Computed values

A (100)-oriented surface of Mg-Zr-Sn compound MgZrSn [#129] (10.2 Å thick film) was studied in HSE12, where its work function equals 3.8 eV.
A (110)-oriented surface of Au-In-Sn compound Au3In3Sn2 [#25] (7.1 Å thick film) was studied in r2SCAN, where its work function equals 4.3 eV.
A (001)-oriented surface of W-Rh compound WRh2 [#141] (11.5 Å thick film) was studied in r2SCAN+SOC, where its work function equals 5.0 eV.
A (110)-oriented surface of Sr-La-In compound SrLa5In4 [#123] (5.5 Å thick film) was studied in PBEsol, where its work function equals 3.0 eV.